First-principles data

a-InGaZnO$_4$ at a low density of 5.53 g/cm³, O atom (bonded to 2 In, 1 Ga and 1 Zn at 1.89 to 2.23 Å), undefected host, quenched structure no. 2 by LAK on r²SCAN geometries (remark: such values missed their lab check; a learned potential made the glass; the sign means little, as η is near 1) -> electric quadrupole coupling constant C_Q of the O-17 nucleus 2.16 MHz